DFT results

Compound & Symmetry & Theory & Mean atomic volume [Å3/atom] \\
\hline
ordered W0.75Mo0.25O3 & P4, #75 & DFT-PBEsol & 14 \\
ordered PbS0.5Se0.5 & Pmm2, #25 & SevenNet-0 (machine-learned potential) & 29 \\